We ran hybrid DFT (HSE06) on PbMg(TeO3)2 (R-3) and found that its calculated band gap is 2.8 eV.
We ran DFT (r2SCAN) on MnFe3VO8 (manganese iron vanadium oxide) (Cm) and found that its calculated band gap is 0.6 eV.
When Cu4Mg5S7 (copper magnesium sulfide) (P-3m1) is calculated with hybrid DFT (HSE06), the calculated band gap is 2.8 eV.
We ran DFT (r2SCAN) on TiMnH4 (titanium manganese hydride) (P4/mmm) and found that its calculated band gap is 0.0 eV.